Computed values

crystal; space group; theory; remark; E_mix (ref. PtS2 and PtSe2, both R-3m) [meV/atom]
monoclinic Pt4Se3S5; Pm; HSE06+D3(BJ); doubtful: it includes the strain energy of another functional's geometry; 6.327